formula & space group & method & result & measured \\
\hline
NiRh$_2$Se$_4$ & C2/m & r2SCAN meta-GGA & ρ 7.48 g/cm3; ΔE vs. competing phases 49 meV/atom; atomisation energy per atom 4.10 eV/atom; density of states at the Fermi energy 0.31 per eV per atom & - \\
aluminum tantalate & C2/m & r2SCAN meta-GGA & ρ 6.41 g/cm3; ΔE vs. competing phases 7 meV/atom; atomisation energy per atom 7.02 eV/atom & AlTaO4 (alumotantite, Pbcn): density = 7.47 g/cm³ \\
K2MgMo2O8·2H2O & P-1 & r2SCAN meta-GGA & ρ 3.05 g/cm3; ΔE vs. competing phases -17 meV/atom; atomisation energy per atom 4.74 eV/atom & density = 3.037 g/cm³ (triclinic, X-ray density, X-ray powder diffraction) \\
Mg(CN)$_2$ & P$\bar{4}$3m & DFT (PBE) & ρ 1.05 g/cm3; ΔE vs. competing phases 389 meV/atom; atomisation energy per atom 5.65 eV/atom & - \\
P$_8$O$_{17}$ & P1 & r²SCAN+D4 & ρ 2.57 g/cm3; ΔE vs. competing phases 72 meV/atom & - \\
SrIn$_2$Ta$_2$O$_7$ & I4/mmm & r²SCAN+rVV10 & ρ 7.31 g/cm3; ΔE vs. competing phases 150 meV/atom; atomisation energy per atom 6.28 eV/atom & - \\
thallium cobalt trichloride & Pm$\bar{3}$m & r²SCAN+U+rVV10 & ρ 5.34 g/cm3; ΔE vs. competing phases 24 meV/atom & - \\
Rb2PbCl6 & Fm-3m & r2SCAN meta-GGA & ρ 3.60 g/cm3; ΔE vs. competing phases -48 meV/atom; atomisation energy per atom 2.91 eV/atom & - \\